Calculated properties

β-Si3N4(0001) with 6.0 NH2 and 6.0 NH per nm², N atom (in C4H12NSi; bonded to H, C and Si; accepting an H bond from N) of the adsorbed product of the step N-H* + SiH2(NHtBu)2 → N-SiH2(NHtBu)* + tBuNH2, coverage 0.67 per nm² | r2SCAN+rVV10 (remark: the product may have lower forms) | length of the N–H bond: 1.01 Å | length of the N–C bond: 1.47 Å | length of the N–Si bond: 1.73 Å | acceptor···H separation in the H bond accepted from N–H: 2.29 Å | height h above the top non-H atom of the adsorbate-free slab: 2.1 Å